Computed values

crystal & symmetry & system & theory & result \\
\hline
Al$_3$Fe$_3$Mn$_2$ & No. 71 & (010)-oriented surface, d$_{slab}$ = 7.9 Å & DFT-r2SCAN & mean density of states in a window of roughly ±0.2 eV centred on E$_F$ 0.960 states/eV per atom; spin polarisation in the vicinity of the Fermi level -10.45 %; largest atomic spin magnetic moment 2.477 Bohr magnetons \\
LaYO3 & P-6m2 & - & DFT-PBEsol & cell volume per atom 20.3 Å³/atom \\